Simulation summary

| Formula | Space group | System | Method | d_min(S-Cu) [Å] | Offset Δr(S) from the lattice site [Å] |
|---|---|---|---|---|---|
| Cu | Fm-3m, #225 | P-S complex formed by replacing two Cu atoms with one P and one S, 108-site supercell, pair separation 3.69 Å, lattice-site separation 3.57 Å, 4 common host neighbors | r²SCAN | 2.50 | 0.10 |